## rhombohedral SrPtAuZn (No. 160)
BEEF-vdW results
heat of formation: -0.65 eV atom⁻¹